Calculated properties

crystal & space group & functional & result \\
\hline
Tl2VF5 & P4/mmm & r2SCAN & energy of formation -2.62 eV per atom \\
ZnMn2O4 & I41/amd & r2SCAN & mean linear thermal expansion at 300 K in the full quasi-harmonic approximation by r2SCAN 7.8 10⁻⁶/K; share of the positive part of the expansion at 300 K that modes with a negative Grüneisen parameter cancel, by r2SCAN 1 % \\
wulfenite (lead molybdate) & I4$_1$/a & r2SCAN & calculated least direct gap 3.13 eV \\
LaY7O12 & C2/c & HSE06 & calculated band gap 5.60 eV \\